First-principles data

SiH2Cl2/cubic TaN(100) adsorption system (bare surface, distorted), coverage 0.65 per nm², intact; rev-vdW-DF2 (remark: the thin slab distorts; the surface is metastable, as it has a lower form; at best metastable, as a reacted form is lower in r2SCAN+rVV10); shortest bond from adsorbate Cl to surface Ta 2.56 Å